Computed values

vdW-DF2 run on Ru3Pt [Pmm2, no. 25] finished: volume = 15.5 Å^3/atom
LDA run on HfZrS2Se2 [P3m1, no. 156], +2.4% biaxial strain parallel to (0001), zero out-of-plane strain finished: hole effective mass (harmonic mean over directions) = 0.526 m_0, strain energy per atom = 12.88 meV atom⁻¹, half-trace of the in-plane stress tensor (compression negative) = 3.684 GPa
PBE run on β-Ge3N4 [P63/m], -1% uniaxial strain along [0001] finished: strain energy per atom = 1.498 meV atom⁻¹, uniaxial stress σ (positive in tension) = -3.650 GPa
r²SCAN run on Ga5AlP6 [C222] finished: lowest optical phonon frequency at Γ (imaginary shown as negative) = 103.5 cm-1, average high-frequency dielectric constant = 9.008, direction-averaged n(0) = 3.001
r²SCAN run on Heusler TiAlRu2 [Fm-3m, no. 225] finished: electronic DOS in a window of about ±0.2 eV centered on the Fermi energy = 0.857 states/eV per atom, Fermi-surface average of v_F = 3.435 10⁵ m/s, modulus of rigidity (Hill average) = 100.7 GPa, modulus of elasticity (Hill average) = 263.3 GPa, elastic tensor component C11 = 364.9 GPa, elastic tensor component C12 = 158.5 GPa
PET-OMat-S (machine-learned potential) run on ordered InP0.5Sb0.5 [P-4m2, no. 115] finished: elastic tensor component C44 = 30.30 GPa, Poisson's ratio from the Hill-averaged bulk and shear moduli = 0.279, Vickers hardness (empirical model) = 3.568 GPa, longitudinal sound velocity v_l (polycrystalline) = 3.897 km s⁻¹, speed of sound (shear waves, polycrystal) = 2.158 km s⁻¹, elastic Debye temperature θ_D = 227.2 K
GFN1-xTB (tight binding) run on ZrSi5N8 [I-4, no. 82], uniaxial strain ∥ [100]: -0.8% finished: volume = 11.0 Å^3/atom
r²SCAN run on HfPt3Si4 [Pm, no. 6] finished: electronic DOS in a window of about ±0.2 eV centered on the Fermi energy = 0.436 states/eV per atom